r²SCAN run on cation-deficient wurtzite Al0.75Sc0.25N with 2.08% of cation sites vacant to compensate Zr on 6.25% of cation sites, (0001)-oriented film at -2% biaxial strain, single Al32Sc12Zr3N48 special quasirandom structure, monodomain (remark: the same calculation in r2SCAN+rVV10 missed its lab check) finished: effective thin-film piezoelectric coefficient d33,f (substrate-clamped, along the surface normal) = 8.66 pm/V
r²SCAN run on wz-AlN:Mg,Si with 16.7% Mg and 16.7% Si as percentages of all cation sites, (0001)-oriented film at 0% biaxial strain, single Al32Mg8Si8N48 special quasirandom structure, monodomain (remark: the same calculation in r2SCAN+rVV10 missed its lab check) finished: effective thin-film piezoelectric coefficient d33,f (substrate-clamped, along the surface normal) = 4.01 pm/V
r²SCAN run on wurtzite ZnO, (0001) film at -2% biaxial strain, single domain (remark: not checked against measurements; may be wrong, to judge by measurements) finished: effective thin-film piezoelectric coefficient d33,f (substrate-clamped, along the surface normal) = 3.96 pm/V
DFT-LDA run on wurtzite ZnO with Ca on 8.33% of the cation sites, (0001) film at -2% biaxial strain, one quasi-random Zn44Ca4O48 cell, single domain (remark: the same calculation in r2SCAN+rVV10 missed its lab check) finished: effective thin-film piezoelectric coefficient d33,f (substrate-clamped, along the surface normal) = 4.63 pm/V
r²SCAN run on calcium-doped ZrO2 in the polar Pca2_1 phase, Ca on 3.12% of cation sites with compensating V_O on 1.56% of O sites, one Zr31CaO63 quasi-random supercell as a single-domain (111) film, equibiaxial strain of -3%, Voigt axes set with 1 on the long axis and 3 on the polarization vector counted from the fluorite structure (remark: not checked against measurements) finished: effective thin-film piezoelectric coefficient d33,f (substrate-clamped, along the surface normal) = -7.33 pm/V
HSE run on polar Pca2₁ phase of ZrO2 with 12.5 cat.% Gd and 12.5 cat.% Nb, mechanically free, single Zr24Gd4Nb4O64 SQS, monodomain, long axis as 1, polarization as 3, sign of P taken from the fluorite reference (remark: not checked against measurements; the polar phase is strongly distorted) finished: d33,f of a substrate-clamped film along the c axis = -7.08 pm/V
GGA-PBEsol run on wz-AlN:Mg,Ti with 16.7% Mg and 16.7% Ti as percentages of all cation sites, (0001)-oriented film at +1% biaxial strain, single Al32Mg8Ti8N48 special quasirandom structure, monodomain (remark: the same calculation in r2SCAN+rVV10 missed its lab check) finished: effective thin-film piezoelectric coefficient d33,f (substrate-clamped, along the surface normal) = 11.53 pm/V
GGA-PBEsol run on In-doped wurtzite AlN with In on 33.3% of cation sites, (0001)-oriented film at +3% biaxial strain, single Al32In16N48 special quasirandom structure, monodomain (remark: the same calculation in r2SCAN+rVV10 missed its lab check) finished: effective thin-film piezoelectric coefficient d33,f (substrate-clamped, along the surface normal) = 7.56 pm/V
DFT-LDA run on wz-GaN:Sr,Hf with 25% Sr and 25% Hf as percentages of all cation sites, 0 GPa, Ga24Sr12Hf12N48 quasirandom supercell, single configuration, one polar domain (remark: the same calculation in r2SCAN+rVV10 missed its lab check) finished: d33,f of a substrate-clamped film along the c axis = 11.75 pm/V
r2SCAN+rVV10 run on ferroelectric orthorhombic (Pca2_1) HfO2 with 1.56% uncompensated oxygen vacancies (per O site), Hf32O63 supercell, +2% biaxial strain in the (001) film plane, monodomain, long axis in direction 1 and fluorite-referenced polarization in direction 3 (remark: not checked against measurements) finished: effective thin-film piezoelectric coefficient d33,f (substrate-clamped, along the surface normal) = -6.00 pm/V
DFT-LDA run on ferroelectric orthorhombic (Pca2_1) HfO2 with 3.12% uncompensated oxygen vacancies (per O site), Hf32O62 supercell, -2% biaxial strain in the (001) film plane, monodomain, long axis in direction 1 and fluorite-referenced polarization in direction 3 (remark: not checked against measurements) finished: effective thin-film piezoelectric coefficient d33,f (substrate-clamped, along the surface normal) = -3.09 pm/V
r²SCAN run on Y-doped wurtzite Al0.75Sc0.25N with Y on 8.33% of cation sites, (0001)-oriented film at +3% biaxial strain, single Al32Sc12Y4N48 special quasirandom structure, monodomain (remark: the same calculation in r2SCAN+rVV10 missed its lab check) finished: effective thin-film piezoelectric coefficient d33,f (substrate-clamped, along the surface normal) = 18.32 pm/V